- monoclinic Li2C2O4 (P2_1/c, #14): HSE06 calculated smallest direct band-gap energy Eg,dir 5.34 eV
- triclinic Sr3Ge2B6O16 (P-1, #2): r²SCAN K0 92 GPa
- triclinic NaErP2S6 (P-1, #2): r2SCAN+rVV10 crystallographic density Dx 3.39 g/cc, energy relative to competing phases -39 meV atom⁻¹
- orthorhombic CaSc2O4 (Cmcm, #63): r²SCAN magnetic moment 0.00 μ_B/atom
- rhombohedral Bi2SnS4 (R-3m, #166), Mn_Sn defect: the study of a defect in HSE06 (with r2SCAN+rVV10's lattice and size correction) HSE06 donor ionization energy 0.67 eV, ionisation energy of the defect's deepest level with respect to the nearer band edge (HSE06) 0.35 eV
- orthorhombic Pt2Ge3 (Pnma, #62), (410) slab: BEEF-vdW, on RPBE's structures CO adsorption energy (BEEF-vdW) -0.88 eV
- monoclinic Li3Ni4SbO8 (C2/m, #12), (10-1) slab: r2SCAN+U E_surf 1.67 J/m^2
- tetragonal VNi2Ir (P4/mmm, #123): r²SCAN K0 268 GPa
- stannite Cu2ZnGeS4, Co_Cu defect: the study of a defect (r2SCAN, against HSE06's band edges) mid-gap defect formation energy in the most favourable chemical-potential limit 0.62 eV
- Sm2Ir2Ga (Immm), (103) surface: r²SCAN E_vac − EF 3.20 eV
- Nowotny–Juza LiCdP: r²SCAN shallow-donor binding energy in the hydrogenic effective-mass approximation 5.8 meV, hydrogenic donor radius 75.2 angstrom, effective static dielectric constant seen by a point charge 16.5
- tetragonal In4AsTe3 (I4/mmm, #139): r2SCAN+rVV10 K0 55 GPa
- tetragonal FeCo4 (I4/m, #87), (121) slab: r²SCAN E_surf 2.53 J/m^2
- monoclinic La3B2N5 (P2_1/c, #14): r²SCAN magnetic moment 0.00 μ_B/atom
- hexagonal Hf4Al3 (P6/mmm, #191): r²SCAN degree of elongation of the equilibrium particle shape 1, Wulff shape flatness 1.018, relative area of the most exposed facet family in the Wulff construction 35 %, weighted surface energy γ̄ (Wulff shape) 2.08 J/m^2, formation energy ΔEf for a 5 nm crystallite -0.142 eV/atom, equilibrium crystal shape (ECS) sphericity Ψ 0.98
- orthorhombic AgPS (Pnma, #62): r²SCAN crystallographic density Dx 4.55 g/cc, energy relative to competing phases 35 meV atom⁻¹, cohesive energy Ec 3.23 eV/atom